Calculated properties

According to HSE06 hybrid DFT, the (10-10) face of lonsdaleite germanium (13.9 Å film, hydrogen-capped) has an electron affinity (EA) of 3.45 eV.